compound, case, method, remark, result
amorphous In-Ga oxide (In:Ga = 1:5), "O atom (bonded to 2 In and 1 Ga; 2.81 Å from the defect) at an O vacancy holding one H (charge -1; as H on metal; the missing O was bonded to 3 Ga; nearest metals Ga at 2.0 Å, Ga at 2.2 Å, Ga at 2.2 Å, Ga at 3.4 Å and In at 3.5 Å)", HSE06 on r2SCAN geometries, "such values missed their lab check; a learned potential made the glass; it may ionize in a larger cell; metals trap two of the electrons, and in HSE06 such forms are almost never as stable as charge +1", ¹⁷O quadrupole coupling C_Q (eQV_zz/h) 5.56 MHz
amorphous indium gallium zinc oxide with an atomic ratio of In:Ga:Zn = 4:1:1, "O atom (bonded to 1 In, 1 Ga and 1 Zn; 2.65 Å from the defect) at an O vacancy (charge 0; the missing O was bonded to 2 In, 1 Ga and 1 Zn; nearest metals Zn at 1.7 Å, Ga at 2.0 Å, In at 2.4 Å, In at 2.6 Å and Ga at 3.2 Å)", LAK on r2SCAN geometries, such values missed their lab check; a learned potential made the glass, ¹⁷O quadrupole coupling C_Q (eQV_zz/h) 5.22 MHz
non-crystalline In-Zn oxide of metal composition In:Zn = 1:3, "O atom (bonded to 1 In and 3 Zn; 2.83 Å from the defect) at an O vacancy holding one H (charge +1; as H on metal; the missing O was bonded to 2 In and 2 Zn; nearest metals Zn at 1.9 Å, Zn at 2.2 Å, In at 2.4 Å, In at 2.4 Å and Zn at 3.1 Å)", DFT-r2SCAN, such values missed their lab check; a learned potential made the glass, ¹⁷O quadrupole coupling C_Q (eQV_zz/h) 1.80 MHz; quadrupole asymmetry parameter η 0.57
amorphous indium gallium zinc oxide with an atomic ratio of In:Ga:Zn = 4:2:3, "O atom (bonded to 3 In and 1 Zn; 3.56 Å from the defect) at an O vacancy with one H 2.7 Å away (charge -1; as H on metal; the missing O was bonded to 1 In, 1 Ga and 1 Zn; the metals nearest to the vacant site are Zn at 1.8 Å, In at 1.8 Å, In at 2.8 Å, In at 2.9 Å and Ga at 3.1 Å)", HSE06 on r2SCAN geometries, "such values missed their lab check; a learned potential made the glass; metals trap two of the electrons, and in HSE06 such forms are almost never as stable as charge +1", ¹⁷O quadrupole coupling C_Q (eQV_zz/h) -3.16 MHz
amorphous indium gallium zinc oxide with an atomic ratio of In:Ga:Zn = 2:3:1, "O atom (bonded to 2 In and 1 Ga at 1.84 to 2.10 Å), quenched structure 6, no defects", HSE06 on r2SCAN geometries, such values missed their lab check; a learned potential made the glass, ¹⁷O quadrupole coupling C_Q (eQV_zz/h) 5.49 MHz
non-crystalline In-Zn oxide of metal composition In:Zn = 5:1, "O atom (bonded to 1 In and 3 Zn; 3.04 Å from the defect) at an O vacancy (charge +2; the missing O was bonded to 2 In and 1 Zn; nearest metals Zn at 2.3 Å, In at 2.5 Å, In at 2.9 Å, Zn at 3.2 Å and In at 3.2 Å)", LAK on r2SCAN geometries, such values missed their lab check; a learned potential made the glass, ¹⁷O quadrupole coupling C_Q (eQV_zz/h) -2.95 MHz
non-crystalline In-Zn oxide of metal composition In:Zn = 1:1, "O atom (bonded to 3 Zn; to 1 In and 3 Zn without the defect; 2.26 Å from the defect) at an O vacancy (charge +2; the missing O was bonded to 1 In and 2 Zn; nearest metals Zn at 2.0 Å, In at 2.1 Å, Zn at 2.4 Å, Zn at 3.4 Å and Zn at 3.4 Å)", HSE06 on r2SCAN geometries, such values missed their lab check; a learned potential made the glass; includes a lasting rearrangement of the glass, ¹⁷O quadrupole coupling C_Q (eQV_zz/h) 3.17 MHz
non-crystalline Ga-Zn oxide of metal composition Ga:Zn = 1:1, "O atom (bonded to 2 Ga and 2 Zn; 2.98 Å from the defect) at interstitial H (charge -1; as H on metal; nearest metals Zn at 1.6 Å, Zn at 1.7 Å, Ga at 3.2 Å, Ga at 3.2 Å and Ga at 3.5 Å)", DFT-r2SCAN, such values missed their lab check; a learned potential made the glass; usually not the lowest form at this charge; includes a lasting rearrangement of the glass, ¹⁷O quadrupole coupling C_Q (eQV_zz/h) -2.47 MHz; quadrupole asymmetry parameter η 0.56
amorphous InGaZnO4 of low density (5.53 g/cm³), "O atom (bonded to 2 In and 1 Zn; 3.32 Å from the defect) at an O vacancy with one H 2.5 Å away (charge -1; as H on metal; the missing O was bonded to 4 In; the metals nearest to the vacant site are In at 1.9 Å, In at 2.0 Å, In at 2.5 Å, In at 2.7 Å and Ga at 3.6 Å)", LAK on r2SCAN geometries, "such values missed their lab check; a learned potential made the glass; metals trap two of the electrons, and in HSE06 such forms are almost never as stable as charge +1; includes a lasting rearrangement of the glass", ¹⁷O quadrupole coupling C_Q (eQV_zz/h) 4.29 MHz
non-crystalline In-Zn oxide of metal composition In:Zn = 2:1, "O atom (bonded to 3 In and 1 Zn; 3.07 Å from the defect) at an O vacancy holding one H (charge +1; as H on metal; the missing O was bonded to 1 In and 2 Zn; nearest metals Zn at 1.9 Å, In at 1.9 Å, Zn at 2.4 Å, In at 3.4 Å and In at 3.5 Å)", DFT-r2SCAN, such values missed their lab check; a learned potential made the glass, ¹⁷O quadrupole coupling C_Q (eQV_zz/h) 3.28 MHz; quadrupole asymmetry parameter η 0.58
non-crystalline In-Zn oxide of metal composition In:Zn = 1:5, "O atom (bonded to 4 Zn; 3.32 Å from the defect) at an O vacancy with one H 2.6 Å away (charge +1; as H on metal; the missing O was bonded to 1 In and 3 Zn; the metals nearest to the vacant site are Zn at 2.4 Å, Zn at 2.6 Å, Zn at 2.7 Å, In at 2.9 Å and Zn at 3.1 Å)", LAK on r2SCAN geometries, such values missed their lab check; a learned potential made the glass; includes a lasting rearrangement of the glass, ¹⁷O quadrupole coupling C_Q (eQV_zz/h) 2.50 MHz
amorphous indium gallium zinc oxide with an atomic ratio of In:Ga:Zn = 2:1:2, "O atom (of a hydroxyl; neighbours Zn at 1.99 Å (which has 4 O), Ga at 2.05 Å (6 O), Zn at 2.08 Å (5 O); H at 0.969 Å; 0.97 Å from the defect) at interstitial H (charge +1; as a hydroxyl; nearest metals Zn at 2.3 Å, Ga at 2.5 Å, Zn at 2.5 Å, In at 2.7 Å and Ga at 2.9 Å)", LAK on r2SCAN geometries, such values missed their lab check; a learned potential made the glass, ¹⁷O quadrupole coupling C_Q (eQV_zz/h) -7.16 MHz; quadrupole asymmetry parameter η 0.61